Simulation summary

- Ag2ZnGeS4 (space group Pmn21), (010) surface, 13.9 Å film: vdW-DF2 electron affinity 4.5 eV
- Ga1 Ge1 Se1 (space group R-3m), isolated sheet, 1 layer: r2SCAN+D3(BJ) electron affinity 4.1 eV
- CdSbO2Cl (space group P21/m), (110) surface, 9.9 Å film: r2SCAN meta-GGA electron affinity 3.6 eV
- As2O3 (diarsenic trioxide), V_O× center (site 1 of 3) in a sheet, 20-atom cell: r2SCAN meta-GGA electron affinity 2.4 eV
- Ba1 Co1 O2 (space group P3_121), (10-10)-oriented surface, 6.6 Å film: r2SCAN meta-GGA electron affinity 2.2 eV
- Ba2 Mg1 P2 (space group Cmc2_1), (100)-oriented surface, 4.4 Å film: DFT (PBEsol) electron affinity 1.3 eV
- Al2 In1 P1 Sb2 (space group P3m1), (11-20)-oriented surface, 8.5 Å film: HSE06 hybrid DFT electron affinity 3.9 eV
- ilmenite-type zinc tin trioxide, (11-20)-oriented surface, 10.6 Å film: DFT (PBEsol) (remark: doubtful: the cell isn't fully relaxed) electron affinity 5.7 eV
- Pd1 Sr1 Te1 (space group I4_1md), (110)-oriented surface, 9.4 Å film: optB88-vdW electron affinity 3.4 eV
- KBH4 (potassium tetrahydroborate) (space group P4_2/nmc), (100)-oriented surface, 9.3 Å film: HISS electron affinity 0.8 eV
- Al2 S1 Se2 (space group Imm2), (010)-oriented surface, 11.3 Å film: HISS electron affinity 3.6 eV
- RbZnP (space group P-6m2), (11-20) surface, 8.1 Å film: HSE06 hybrid DFT electron affinity 1.8 eV
- Cu1 K2 Se4 V1 (space group Fddd), (100)-oriented surface, 5.5 Å film: DFT-LDA electron affinity 4.0 eV
- ScNbO4 (scandium orthoniobate) (space group C2/m), (110)-oriented surface, 11.1 Å film: MS-B86bl electron affinity 3.0 eV
- Cl1 Cs2 H1 O1, (010)-oriented slab, about 9 Å thick (on the ordered crystal's own axes), with K for the outermost Cs: HSE06 hybrid DFT electron affinity 1.2 eV
- Ge1 Si2 (space group I4_1/amd), (001)-oriented surface, 12.4 Å film, hydrogen-capped: r2SCAN meta-GGA electron affinity 3.8 eV
- Cs2MgCl4 (space group I4/mmm), (100) surface, 10.1 Å film: MS-PBEl electron affinity 1.0 eV
- Rb2PoCl6 (space group I4/m), (101) surface, 17.9 Å film: HSE06 hybrid DFT electron affinity 3.0 eV
- ordered Hg0.4Zn0.6Se0.8Te0.2 (space group Imm2), (010)-oriented surface, 8.4 Å film: r2SCAN meta-GGA electron affinity 4.2 eV
- Ag1 La1 Se3 Sr1 (space group P2_1/m), (001)-oriented surface, 9.7 Å film: mBEEF electron affinity 3.3 eV
- S2 Sc2 Te1 (space group Immm), (010)-oriented surface, 12.6 Å film: rev-vdW-DF2 electron affinity 4.5 eV
- ScTaCo2Bi2 (space group Pmn21), (100) surface, 8.6 Å film: HSE06 hybrid DFT electron affinity 3.7 eV
- LaCoO3 (lanthanum cobalt oxide) (space group Pnma), (001)-oriented surface, 5.4 Å film: r2SCAN meta-GGA electron affinity 4.4 eV
- ordered Zr0.5Ti0.5O2 (space group I4_1md), (110)-oriented surface, 9.4 Å film: HSE06 hybrid DFT electron affinity 3.8 eV